Formula; Space group; Case; Theory; Calculated bandgap [eV]
TeSe2; C2; +1.6% uniaxial strain along [010], other dimensions held; HSE06+D3; 1.61